DFT results

[HSE] ordered Pt3Al0.5In0.5 (P4/mmm, no. 123), ordered P4/mmm structure with 67% unlike-atom pairs: theoretical band gap = 0.00 eV
[LDA] Ba2SiS4 (Ama2, no. 40): theoretical band gap = 2.85 eV
[LDA] TiWV2C4 (C2/m, no. 12): theoretical band gap = 0.00 eV
[r²SCAN] La2FeIr4Sn3 (P-4m2): theoretical band gap = 0.00 eV